Calculated properties

Formula, Case, Functional, Remark, C_Q(⁶⁷Zn) [MHz]
low-density a-InGaZnO4 model with ρ = 5.53 g·cm⁻³, "Zn atom (bonded to 4 O at 1.91 to 2.05 Å), melt-quench model no. 1, without defects", HSE06 on r2SCAN geometries, such values missed their lab check; a learned potential made the glass, 17.7